DFT results

Zr$_6$C$_3$N$_2$ [C2/m]; SevenNet-l3i5 (machine-learned potential); formation energy: -1.18 eV per atom
Ta$_3$W$_4$Cr [P4/mmm]; PBEsol; formation energy: -0.04 eV per atom
CuGaTeS [Cc]; MACE-MPA-0+D3(BJ) (machine-learned potential); formation energy: -0.40 eV per atom
In$_3$Se$_4$ [P$\bar{4}$3m]; PBEsol; formation energy: -0.42 eV per atom
Na$_2$TiNi$_2$S$_4$ [C2/m]; r²SCAN; formation energy: -1.10 eV per atom
Rh3NiB2 [C2/m]; PET-OMat-S (machine-learned potential); formation energy: -0.27 eV per atom
Sc$_6$Zr$_2$O [C2/m]; HSE06 (remark: doubtful: it includes the strain energy of another functional's geometry); formation energy: -0.64 eV per atom
YScSi [I4/mmm]; AM05 (remark: doubtful: it includes the strain energy of another functional's geometry); formation energy: -0.71 eV per atom
Fe$_4$Co [Fmmm]; MACE-MPA-0 (machine-learned potential); formation energy: -0.01 eV per atom
Ni$_7$AgAu$_4$In$_4$ [P$\bar{4}$3m]; HSE06 (remark: doubtful: it includes the strain energy of another functional's geometry); formation energy: -0.09 eV per atom
Cu$_4$Si$_2$Se$_5$S [Cm]; PBEsol; formation energy: -0.30 eV per atom
CuCoS2 [R-3m]; r²SCAN; formation energy: -0.42 eV per atom
Mg$_2$NiSO$_3$ [Amm2]; HSE06 (remark: doubtful: it includes the strain energy of another functional's geometry); formation energy: -1.75 eV per atom
Ga$_6$Al$_4$P$_8$SbAs [Pm]; mBEEF (remark: doubtful: it includes the strain energy of another functional's geometry); formation energy: -0.52 eV per atom
K$_3$P [P6$_3$/mmc]; SevenNet-0 (machine-learned potential); formation energy: -0.25 eV per atom
Fe$_5$As [Cmmm]; PBEsol; formation energy: -0.03 eV per atom